DFT results

r2SCAN+U gives NaMn2FeO4 (I-4) a calculated band gap of 1.3 eV.

HSE06 gives Cs2RbLu3O6 (Cmcm, No. 63) a calculated band gap of 4.4 eV.

r2SCAN+U gives MnCr2O2F4 (P42/mnm, No. 136) a calculated band gap of 2.1 eV.

r2SCAN predicts that Ru3RhGe4 (R3) has a calculated band gap of 0.0 eV.

r2SCANh gives LaMgBeH7 (P1, No. 1) a calculated band gap of 3.9 eV.

GW (G₀W₀@r2SCAN) gives OsSi2P4 (Cmc21, No. 36) (start: r²SCAN) a calculated band gap of 1.6 eV.

r2SCAN gives Na3HgF5 (Cmmm, No. 65) a calculated band gap of 1.4 eV.

HSE06 gives Zr2RuPtSb2 (I-42d, No. 122) a calculated band gap of 1.7 eV.

r2SCAN predicts that ZrRh2Si2 (I4/mmm) has a calculated band gap of 0.0 eV.

DD-RSH-CAM with spin-orbit coupling predicts that CdBe4Te5 (I-4) has a calculated band gap of 2.8 eV.

r2SCAN predicts that K3AuO (Cmcm, No. 63) has a calculated band gap of 0.9 eV.

r2SCAN+rVV10 predicts that Li2CN2 (Fdd2, No. 43) has a calculated band gap of 4.5 eV.